Computed values

Crystal	Space group	Functional	Average on-site plus induced spin moment μs per Mn [μB]
TiMnGe	P-62m, hexagonal	r2SCAN meta-GGA	2.59